Simulation summary

| formula | case | method | remark | E_bind vs. free atom (> 0 if bound) [eV] |
|---|---|---|---|---|
| single Rh adatom on clean InP(110) | surface reaction allowed | rev-vdW-DF2 | the same calculation in r2SCAN+rVV10 missed its lab check; it reacts with the surface, and a lower structure may well be missing | 5.47 |
| single Ag adatom on β-Si3N4(10-10) with 4.5 NH2 and 4.5 NH per nm² | without surface reaction | DFT (PBEsol) | the same calculation in r2SCAN+rVV10 missed its lab check | 0.54 |